First-principles data

Crystal  Case  Functional  Remark  Result
a-InGaZnO (In:Ga:Zn = 4:2:3)  O atom (bonded to 3 In and 1 Zn; 2.56 Å from the defect) at an O vacancy (charge 0; the missing O was bonded to 1 In, 1 Ga and 2 Zn; nearest metals Ga at 1.5 Å, Zn at 1.7 Å, Zn at 2.1 Å, In at 2.4 Å and Zn at 3.4 Å)  HSE06 on r2SCAN geometries  such values missed their lab check; a learned potential made the glass  electric quadrupole coupling constant C_Q of the O-17 nucleus 3.06 MHz
amorphous In-Ga oxide (In:Ga = 1:5)  O atom (bonded to 1 In and 2 Ga; 3.99 Å from the defect) at an O vacancy holding one H (charge -1; as H on metal; the missing O was bonded to 1 In and 2 Ga; nearest metals Ga at 1.8 Å, In at 2.1 Å, Ga at 2.1 Å, Ga at 3.4 Å and Ga at 3.6 Å)  LAK on r2SCAN geometries  such values missed their lab check; a learned potential made the glass; metals trap two of the electrons, and in HSE06 such forms are almost never as stable as charge +1  electric quadrupole coupling constant C_Q of the O-17 nucleus 5.11 MHz
a-InGaZnO (In:Ga:Zn = 1:1:4)  O atom (bonded to 2 Ga and 1 Zn at 1.87 to 2.02 Å), quenched structure 6, no defects  LAK on r2SCAN geometries  such values missed their lab check; a learned potential made the glass  electric quadrupole coupling constant C_Q of the O-17 nucleus 4.29 MHz
gallium zinc oxide (amorphous, 1 Ga per 5 Zn)  O atom (bonded to 1 Ga and 2 Zn at 1.82 to 1.96 Å) (the higher in coupling of 2 such), quenched structure 7, no defects  r2SCAN with semicore states  such values missed their lab check; a learned potential made the glass  electric quadrupole coupling constant C_Q of the O-17 nucleus 5.25 MHz
amorphous In-Ga-Zn oxide (In:Ga:Zn = 1:4:1)  O atom (bonded to 2 In and 1 Ga; to 2 In and 2 Ga without the defect; 2.94 Å from the defect) at an O vacancy holding one H (charge +1; as H on metal; the missing O was bonded to 1 In, 2 Ga and 1 Zn; nearest metals Ga at 1.8 Å, In at 2.3 Å, Ga at 2.8 Å, Zn at 2.9 Å and Zn at 3.2 Å)  DFT-r2SCAN  such values missed their lab check; a learned potential made the glass  electric quadrupole coupling constant C_Q of the O-17 nucleus -3.43 MHz; EFG tensor asymmetry 0.65
indium zinc oxide (amorphous, 5 In per 1 Zn)  O atom (bonded to 4 In at 2.08 to 2.47 Å), quenched structure 6, no defects  r2SCAN with semicore states  such values missed their lab check; a learned potential made the glass  electric quadrupole coupling constant C_Q of the O-17 nucleus -3.32 MHz
gallium zinc oxide (amorphous, 1 Ga per 2 Zn)  O atom (bonded to 1 Ga and 2 Zn; 3.58 Å from the defect) at an O vacancy holding two H (charge +2; as one H on metal and a hydroxyl; the missing O was bonded to 4 Zn; nearest metals Zn at 1.8 Å, Zn at 1.9 Å, Zn at 2.1 Å, Zn at 2.4 Å and Zn at 3.4 Å)  HSE06 on r2SCAN geometries  such values missed their lab check; a learned potential made the glass  electric quadrupole coupling constant C_Q of the O-17 nucleus 4.04 MHz
amorphous In-Ga oxide (In:Ga = 3:1)  O atom (bonded to 3 In; 2.61 Å from the defect) at an O vacancy holding one H (charge -1; as H on metal; the missing O was bonded to 2 In and 2 Ga; nearest metals Ga at 1.8 Å, In at 2.3 Å, In at 2.6 Å, Ga at 3.4 Å and Ga at 3.5 Å)  DFT-r2SCAN  such values missed their lab check; a learned potential made the glass; the structure isn't a minimum in HSE06; it may ionize in a larger cell; metals trap two of the electrons, and in HSE06 such forms are almost never as stable as charge +1; includes a lasting rearrangement of the glass  electric quadrupole coupling constant C_Q of the O-17 nucleus 4.60 MHz; EFG tensor asymmetry 0.34
gallium zinc oxide (amorphous, 1 Ga per 1 Zn)  O atom (bonded to 2 Ga and 2 Zn; 3.86 Å from the defect) at interstitial H (charge +1; as a hydroxyl; nearest metals Ga at 2.3 Å, Ga at 2.3 Å, Zn at 2.4 Å, Ga at 2.7 Å and Zn at 3.0 Å)  HSE06 on r2SCAN geometries  such values missed their lab check; a learned potential made the glass; includes a lasting rearrangement of the glass  electric quadrupole coupling constant C_Q of the O-17 nucleus 3.79 MHz
a-InGaZnO (In:Ga:Zn = 2:3:1)  O atom (bonded to 1 In, 1 Ga and 2 Zn; 2.80 Å from the defect) at interstitial H (charge -1; as a hydroxyl; nearest metals Ga at 2.4 Å, Zn at 2.6 Å, In at 2.8 Å, Ga at 3.0 Å and Ga at 3.1 Å)  LAK on r2SCAN geometries  such values missed their lab check; a learned potential made the glass; metals trap two of the electrons, and in HSE06 such forms are almost never as stable as charge +1; includes a lasting rearrangement of the glass  electric quadrupole coupling constant C_Q of the O-17 nucleus 2.43 MHz
gallium zinc oxide (amorphous, 2 Ga per 1 Zn)  O atom (bonded to 1 Ga and 2 Zn; 2.75 Å from the defect) at interstitial H (charge -1; as H on metal; nearest metals Ga at 1.6 Å, Ga at 2.7 Å, Zn at 3.0 Å, Zn at 3.0 Å and Ga at 3.1 Å)  DFT-r2SCAN  such values missed their lab check; a learned potential made the glass; usually not the lowest form at this charge  electric quadrupole coupling constant C_Q of the O-17 nucleus 5.21 MHz; EFG tensor asymmetry 0.08
amorphous In-Ga-Zn oxide (In:Ga:Zn = 4:1:1)  O atom (bonded to 2 In and 1 Ga; 2.73 Å from the defect) at an O vacancy with one H 3.5 Å away (charge -1; as H on metal; the missing O was bonded to 2 In and 1 Ga; the metals nearest to the vacant site are In at 1.7 Å, In at 1.8 Å, In at 2.1 Å, In at 3.0 Å and In at 3.6 Å)  DFT-r2SCAN  such values missed their lab check; a learned potential made the glass; it may ionize in a larger cell; metals trap two of the electrons, and in HSE06 such forms are almost never as stable as charge +1  electric quadrupole coupling constant C_Q of the O-17 nucleus -3.58 MHz; EFG tensor asymmetry 0.87
a-InGaZnO (In:Ga:Zn = 3:1:2)  O atom (neighbours Ga at 1.89 Å (which has 4 O), In at 2.10 Å (5 O), In at 2.18 Å (6 O), In at 2.33 Å (5 O); 2.7 Å from the defect) at interstitial H (charge -1; as H on metal; nearest metals In at 1.9 Å, In at 2.0 Å, Zn at 2.3 Å, Zn at 2.8 Å and In at 3.2 Å)  DFT-r2SCAN  such values missed their lab check; a learned potential made the glass; usually not the lowest form at this charge  electric quadrupole coupling constant C_Q of the O-17 nucleus 2.78 MHz; EFG tensor asymmetry 0.80
a-InGaZnO (In:Ga:Zn = 2:1:1)  O atom (bonded to 1 In, 1 Ga and 1 Zn; 2.80 Å from the defect) at an O vacancy holding one H (charge +1; as H on metal; the missing O was bonded to 1 In and 2 Ga; nearest metals Ga at 1.7 Å, Ga at 2.2 Å, In at 2.3 Å, In at 3.0 Å and Zn at 3.4 Å)  DFT-r2SCAN  such values missed their lab check; a learned potential made the glass  electric quadrupole coupling constant C_Q of the O-17 nucleus 4.65 MHz; EFG tensor asymmetry 0.65
indium gallium oxide (amorphous, 1 In per 2 Ga)  O atom (bonded to 2 In and 1 Ga; 3.30 Å from the defect) at an O vacancy (charge +2; the missing O was bonded to 1 In and 2 Ga; nearest metals Ga at 2.0 Å, Ga at 2.3 Å, In at 2.5 Å, Ga at 2.9 Å and Ga at 3.1 Å)  DFT-r2SCAN  such values missed their lab check; a learned potential made the glass  electric quadrupole coupling constant C_Q of the O-17 nucleus 4.30 MHz; EFG tensor asymmetry 0.57
amorphous In-Ga-Zn oxide (In:Ga:Zn = 2:1:2)  O atom (bonded to 3 In and 1 Ga at 2.01 to 2.23 Å), defect-free, quenched sample 6  r2SCAN with semicore states  such values missed their lab check; a learned potential made the glass  electric quadrupole coupling constant C_Q of the O-17 nucleus 1.85 MHz